Within r²SCAN+U, BiNiCrO₅ (No. 2) is found to have an effective mass of holes at an angle of 13° to [011] of 2.3 m_0, an effective mass of holes at an angle of 6° to [111̄] of 3.5 m_0 and a mh* (21° from a*) of 11 m_0.
Zn₂Fe₂OTe₃ (No. 115) was studied in r2SCAN, where its effective hole mass parallel to the ab plane equals 0.83 m_0.
Within r²SCAN+U, Ca₂MgFe(CO₃)₄ (No. 2) is found to have a hole mass along the a-axis of 28 m_0.
WF₅ (tungsten(V) fluoride) (No. 15) was studied in r²SCAN+U+rVV10, where its valence-band hole effective mass at an angle of 4° to c equals 3.4 m_0, its b-axis hole effective mass equals 12 m_0 and its mh* (4° from a*) equals 32 m_0.
C₉H₁₄N₂O₇ (No. 4) was studied in r²SCAN+rVV10, where its c-axis hole effective mass equals 24 m_0 and its b-axis hole effective mass equals 33 m_0.
Ba3ZnU2O9 (P-3m1) was studied in r²SCAN+U, where its c-axis hole effective mass equals 45 m_0.
Cs₂CoP₄O₁₂ (No. 14) was studied in r²SCAN+U, where its c-axis hole effective mass equals 22 m_0.
Within r²SCAN+rVV10, GaC₄N₂H₄I₃ (No. 2) is found to have an effective hole mass along a direction 8° from the a axis of 0.97 m_0 and a valence-band hole effective mass at an angle of 18° to c of 5.5 m_0.